| compound | space group | theory | result |
|---|---|---|---|
| Eu3SbN | Pm-3m | r2SCAN meta-GGA | density 7.79 g cm⁻³; E_coh 4.01 eV per atom; DOS at E_F 0.60 per eV per atom |
| Li2Co3 | P4/nmm | r2SCAN meta-GGA | density 4.65 g cm⁻³; energy relative to the most stable decomposition products 85 meV/atom; E_coh 3.38 eV per atom; DOS at E_F 0.66 per eV per atom |